Computed values

crystal & symmetry & functional & result \\
\hline
Sc₂CI₂ & P3̄m1, #164 & r2SCAN+D3(BJ) & ρ_calc 5.108 g cm⁻³; nearest-neighbor distance averaged over all atoms 2.622 Å; cell parameter a 3.650 Å; cell parameter along the c axis 10.02 Å; avg. NN distance at the Sc site (3 neighbors) 2.416 Å \\
TiSn2TaO6 & Fm-3m & r²SCAN & ρ_calc 7.358 g cm⁻³; nearest-neighbor distance averaged over all atoms 2.157 Å; cell parameter a 7.977 Å; avg. NN distance at the Ti site (6 neighbors) 1.990 Å \\